First-principles data

| compound | symmetry | system | theory | remark | result |
|---|---|---|---|---|---|
| strontium aluminum niobium oxide Sr2AlNbO6 | P4/mmm | -3% biaxial strain in the (100) plane, other dimensions held | SevenNet-l3i5 (machine-learned potential) | - | E_strained − E_unstrained 28.91 meV per atom; average in-plane stress (tensile positive) -13.30 GPa |
| rhombohedral Bi2Se3 | - | +1% biaxial strain in the (0001) plane | PET-OMat-S+D3(BJ) (machine-learned potential) | - | E_strained − E_unstrained 1.401 meV per atom; average in-plane stress (tensile positive) 0.777 GPa |
| ordered In0.4Al0.6As | R3m | +2% biaxial strain in the (0001) plane | GFN1-xTB (tight binding) | - | E_strained − E_unstrained 5.272 meV per atom; average in-plane stress (tensile positive) 1.710 GPa |
| vanadium selenide VSe | Cmcm | +0.75% shear strain between [010] and [001] | SevenNet-l3i5 (machine-learned potential) | doubtful: it relaxed to a cell whose proportions differ from the given one's by over 8% | E_strained − E_unstrained 0.197 meV per atom; shear stress 0.474 GPa |